Computed values

transition-state theory on RPBE//r²SCAN+rVV10 run on α-cristobalite SiO2(101) with 4.9 single silanols per nm², reaction O-Zr(MeCp)2(OMe)* + O3 → O-Zr(MeCp)(OMe)(MeCpO3)* (oxidant's insertion; following O-H* + Zr(MeCp)2Me(OMe) → O-Zr(MeCp)2(OMe)* + CH4; the grafted Zr is bonded to one O of the surface), 1.63 nm² cell (remark: not checked against measurements; one determinant describes ozone poorly; this method's largest rise lies between other states) finished: log10 of the rate of crossing the barrier in s⁻¹ (from the gas at 1 Torr, per free site, 100 °C) = 0.8, log10 of the rate of crossing the barrier in s⁻¹ (from the gas at 1 Torr, per free site, 200 °C) = 0.8, log10 of the rate of crossing the barrier in s⁻¹ (from the gas at 1 Torr, per free site, 300 °C) = 0.8, log10 of the rate of crossing the barrier in s⁻¹ (from the gas at 1 Torr, per free site, 400 °C) = 0.8
HSE06 on r²SCAN+rVV10 geometries run on perovskite BaTiO3 supercell of 8 formula units with 1 Ti replaced by Y and 1 H added interstitially, energetically preferred among sampled configurations, mechanically free, P1 structure (remark: not checked against measurements) finished: computed band gap = 4.02 eV
r²SCAN molecular dynamics run on rearranged amorphous InGaZnO4 with OH, then modified by adding 0.9 HF per nm², recoil ejection of GaF from the surface, 13.96 eV recoil of GaF as a whole along the outward surface normal, 4 Ga-O bonds to the surface, Ga 1.70 Å below the highest atom, 1.16 nm² cell, 0 K, single trajectory, departing fragment = kicked atoms plus any ligands still attached, minus any atoms that broke away (remark: a learned potential made the glass) finished: kinetic energy of the departing fragment along the normal (at 10.3 fs) = 12.70 eV, kinetic energy of the departing fragment along the normal (at 19.3 fs) = 10.90 eV, kinetic energy of the departing fragment along the normal (at 31.3 fs) = 8.34 eV, kinetic energy of the departing fragment along the normal (at 43.3 fs) = 5.88 eV, kinetic energy of the departing fragment along the normal (at 58.3 fs) = 4.10 eV, kinetic energy of the departing fragment along the normal (at 76.3 fs) = 3.53 eV
HSE06 on r²SCAN+rVV10 geometries run on Ca-substituted polar orthorhombic Hf0.5Zr0.5O2 with Ca on 6.25% of cation sites and 3.12% of the O sites vacant to compensate it, coherent with the (111) plane of the polar phase at +2% biaxial strain, in its own most stable orientation, one SQS supercell (Hf15Zr15Ca2O62) (remark: not checked against measurements) finished: highest filled level relative to the polar Pca21 film's (aligned at the anions) = 0.00 eV, lowest empty level relative to the polar Pca21 film's (aligned at the anions) = 0.00 eV